* hydroxylated (-111) face of monoclinic-phase HfO2 bearing 2.3 terminal and 2.3 bridging OH groups per square nanometer, surface Hf atom (bonded to 6 O, and to O of the adsorbate; 1.8 Å below the adsorbate-free surface's top heavy atom) beside intact adsorbed COS, surface coverage 0.76 nm⁻²: r2SCAN ΔSCF on r2SCAN+rVV10 geometries (remark: its lab check passed, but had no case like this; at best metastable, as a reacted form is lower; less sure for a transition metal in a compound) core-level Hf 4f7/2 binding-energy shift (relative to the substrate's own line) 0.27 eV, initial-state part of the Hf 4f7/2 shift (relative to the substrate's own line) 0.22 eV, final-state (screening) part of the Hf 4f7/2 shift (relative to the substrate's own line) 0.05 eV